* ordered In0.75Ga0.25P0.5Sb0.5 (space group Pmm2, no. 25): vdW-DF-C09 (remark: without LO-TO splitting) highest zone-center phonon frequency 301 cm⁻¹
* CrLuY2O (space group P4/mmm, no. 123), 15 GPa: DFT-PBEsol net magnetic moment 0.57 μB per atom
* Sc3InO (space group Pmmm): optB88-vdW calculated band gap 0.00 eV
* RbCsTe (space group P4_2/mmc, no. 131): rSCAN volume 56.6 Å³ per atom
* Co3Hf (space group Pm-3m, no. 221): DFT-PBEsol density of states within about 0.2 eV of the Fermi level 1.262 states/eV per atom, mean Fermi velocity 2.350 10⁵ m/s, spin polarisation near the Fermi level -66.37 %, shear modulus (Hill average) 80.90 GPa, Young's modulus (Hill average) 213.9 GPa, elastic constant C11 263.6 GPa
* PbSWO6 (space group P3, no. 143): rMS-RPBEl hole mass (harmonic mean over directions) 2.924 m_e
* AlSc3Mg2O8 (space group R-3m, no. 166): DD-r2SCANH calculated band gap 7.33 eV
* ordered Cd0.25Hg0.75Se0.25Te0.75 (space group R3m, no. 160): optB88-vdW volume 35.7 Å³ per atom